First-principles data

Q: What does HSE06-D3(BJ)//r²SCAN+rVV10 give for tetrakis(dimethylamido)hafnium adsorbed on a full inhibitor layer of phenylphosphonic acid (bound by PhPO3H2 + OH* → PC6H5O3* + H* + H2O; 3.3 per nm²) on amorphous HfO2 with 6.7 OH per nm² (1.19 nm² cell) (remark: not checked against measurements; one patch of a glass that a learned potential made)?
A: The E_ads of the molecule (negative = bound) is -1.06 eV.

Task: estimate the rev-vdW-DF2//r²SCAN+rVV10 result for RuO4 adsorbed on a full inhibitor layer of octylphosphonic acid (bound by OctPO3H2 → PC8H18O3* + ½ H2; 5.0 per nm²) on bare TiN(100) slab (1.78 nm² cell) (remark: not checked against measurements; its electronic state is in doubt).
Answer: E_ads of the molecule (negative = bound) -3.82 eV

Task: estimate the r²SCAN+rVV10 result for bis(ethylcyclopentadienyl)ruthenium adsorbed on a full inhibitor layer of aniline (bound by aniline → C6H6N* + H*; 1.4 per nm²), less one molecule per cell, on amorphous SiO2 after drying, with exposed, strained Si and a free OH coverage of 1.4 per nm² (1.45 nm² cell) (remark: not checked against measurements; crowded by its periodic images; one patch of a glass that a learned potential made; the slab has a lower form).
Answer: E_ads of the molecule (negative = bound) -1.11 eV

Q: What does rev-vdW-DF2//r²SCAN+rVV10 give for dimethylbis(methylcyclopentadienyl)hafnium adsorbed on a full inhibitor layer of acetic acid (bound by AcOH → C2H3O2* + ½ H2; 7.4 per nm²), less one molecule per cell, on clean tungsten (110) surface (1.48 nm² cell) (remark: not checked against measurements; its electronic state is in doubt)?
A: The E_ads of the molecule (negative = bound) is -0.39 eV.

Task: estimate the r²SCAN+rVV10 result for bis(cyclopentadienyl)dimethylhafnium adsorbed on a full inhibitor layer of butanethiol (bound by BuSH → C4H9S* + ½ H2; 5.7 per nm²), less one molecule per cell, on bare Ru(0001) (1.57 nm² cell) (remark: not checked against measurements).
Answer: E_ads of the molecule (negative = bound) -0.66 eV